Calculated properties

Ca5Sb2Te2 (Cmce) | r2SCAN+rVV10 | m*h,b: 0.24 m_e | hole effective mass along c: 0.31 m_e | hole effective mass along the a axis: 0.94 m_e
Li8CeO6 (R-3) | DFT-r2SCAN | B/G ratio: 1.61 | speed of longitudinal sound waves: 6.78 km s⁻¹ | shear wave velocity: 3.95 km s⁻¹ | mean acoustic wave velocity: 4.38 km s⁻¹ | ΘD: 613 K | lower limit of lattice thermal conductivity: 1.8 W/m-K
Sc4PdGe3 (Pmm2) | DFT-r2SCAN (remark: metallic, and in good metals electrons carry most of the heat) | B/G ratio: 2.09 | speed of longitudinal sound waves: 5.45 km s⁻¹ | shear wave velocity: 2.95 km s⁻¹ | mean acoustic wave velocity: 3.29 km s⁻¹ | ΘD: 366 K | lower limit of lattice thermal conductivity: 0.88 W/m-K
Ca₃Cu₄Sb₄ (calcium copper antimonide) (P3̄m1, no. 164) | DFT-r2SCAN | average partial charge on calcium by Bader partitioning: 1.42 e | average partial charge on copper by Bader partitioning: -0.18 e | average partial charge on antimony by Bader partitioning: -0.89 e
Ti3NiIr2In2Al (Amm2) | DFT-r2SCAN | orbital-resolved DOS at EF for Ti 3d (eV⁻¹ per Ti atom): 0.34 | orbital-resolved DOS at EF for Ni 3d (eV⁻¹ per Ni atom): 0.20 | orbital-resolved DOS at EF for Ir 5d (eV⁻¹ per Ir atom): 0.073 | orbital-resolved DOS at EF for In 5s (eV⁻¹ per In atom): 0.006 | orbital-resolved DOS at EF for In 5p (eV⁻¹ per In atom): 0.098 | orbital-resolved DOS at EF for Al 3p (eV⁻¹ per Al atom): 0.10
Cr₂CoB₂ (chromium cobalt boride) (P4/mbm, no. 127) | DFT-r2SCAN | unscreened plasma frequency: 2.85 eV | √⟨v_F²⟩: 2.44 ×10⁵ m/s | ρλ: 16.9 ×10⁻¹⁶ Ω m² | lowest plasma frequency ωp: 2.67 eV | ωp,max: 3.18 eV | electrical resistivity times electron mean free path (ρ·λ) for transport along the best axis: 13.6 ×10⁻¹⁶ Ω m²
tellurium(IV) bromide (C2/c, no. 15) | r2SCAN with spin–orbit coupling | electronic band gap at the r2SCAN+SOC level: 2.18 eV
Y₅Ge₂Sb₂ (Cmce, no. 64) | r2SCAN+rVV10 | absorptive part of the interband relative permittivity at 3 eV: 10 | absorptive part of the interband relative permittivity at 5 eV: 9.3
La-Ir-Sn compound La₂IrSn₂ (C2/m, no. 12), Mössbauer hyperfine parameters of 193Ir | DFT-r2SCAN | isomer shift (IS) at the Ir site relative to Ir metal: 0.33 mm/s
C₈H₄BrN₂OTl (P2₁/c, no. 14) | r2SCAN+rVV10 | enthalpy of formation: 0.07 eV atom⁻¹
Rh2Cu3Zn3 (Pmmm) | DFT-r2SCAN | worst-axis resistivity scaling figure of merit ρ0 × λ: 14.9 ×10⁻¹⁶ Ω m²
Ba2InTiSe5 (Cmc21) | r2SCAN+rVV10 | magnetic moment: 0.00 μB/atom
C₁₅H₁₄O₂ (P1̄, no. 2) | r2SCAN+rVV10 | pressure derivative of the band gap: -65.5 meV/GPa | theoretical ∂Eg/∂(ln V): 0.75 eV | theoretical direct band gap deformation potential ∂Eg,dir/∂ln V: 0.75 eV | bulk modulus B: 11.4 GPa
Zr3MnRh2 (Cmmm) | DFT-r2SCAN | worst-axis resistivity scaling figure of merit ρ0 × λ: 12.7 ×10⁻¹⁶ Ω m² | charge-current spin polarization Pj: 38 %
NiCu3Al2 (Cmmm) | DFT-r2SCAN | reflectance dip wavelength: 630 nm | reflectivity at the dip: 46 %
Ni-Rh-Ir compound Ni₂Rh₅Ir₂ (P1̄, no. 2) | DFT-r2SCAN | unscreened plasma frequency: 4.66 eV | √⟨v_F²⟩: 3.05 ×10⁵ m/s | ρλ: 7.70 ×10⁻¹⁶ Ω m² | lowest plasma frequency ωp: 4.49 eV | ωp,max: 4.82 eV | electrical resistivity times electron mean free path (ρ·λ) for transport along the best axis: 7.29 ×10⁻¹⁶ Ω m²
LiCrP2Se6 (C2) | DFT-HSE06 | theoretical band-gap energy: 2.10 eV
half-Heusler ThNiSn | DFT-r2SCAN | shear modulus: 52.9 GPa | E-modulus: 136 GPa | transverse contraction ratio: 0.28 | theoretical density: 9.63 g/cm^3 | bulk modulus B: 105 GPa | Ranganathan–Ostoja-Starzewski anisotropy index: 1.1
Sr-Pd-Ga-Sn compound SrPdGaSn (R3m, no. 160) | DFT-r2SCAN | theoretical E_gap with SO coupling: 0.00 eV
V-Co-Pt compound V₃Co₃Pt₂ (Pmmm, no. 47) | DFT-r2SCAN | Weiss constant θ: -764 K
Ca₂FeSi₂ (calcium iron silicide) (C2/m, no. 12) | DFT-r2SCAN | logarithmic volume derivative of the magnetic moment: 0.47 | bulk modulus B: 59.2 GPa
Ti₄Ta₂Sn₃C₃ (titanium tantalum tin carbide) (C2/c, no. 15) | DFT-r2SCAN | density of states at the Fermi level with spin-orbit coupling: 0.47 per eV per atom
Ba₂Co(AsO₄)₂ (P1̄, no. 2) | r2SCAN+U | enthalpy of formation: -2.20 eV atom⁻¹
CaNi2SiP (I4mm) | DFT-r2SCAN | elastic modulus c11: 230 GPa | elastic modulus c12: 53.5 GPa | elastic modulus c13: 81.5 GPa | elastic modulus c33: 208 GPa | elastic modulus c44: 86.5 GPa | elastic modulus c66: 49.0 GPa